{"formula": "Si₂CGe", "sg": "Cm, monoclinic", "xc": "r²SCAN", "volume [Å³/atom]": 16.1}